Calculations on TiNbAl6 [P4/mmm] with DFT (PBEsol) (remark: doubtful: it includes the strain energy of another functional's geometry) yield a formation energy per atom of -0.42 eV per atom.